At the SRH generation in a device model with HSE06 levels and capture coefficients level, Ca in a 250 nm thick Ga₂₁In₁₅N₃₆ layer doped to 3 × 10¹⁶ cm⁻³ shows a common logarithm of the dark current of -25.5 A/cm².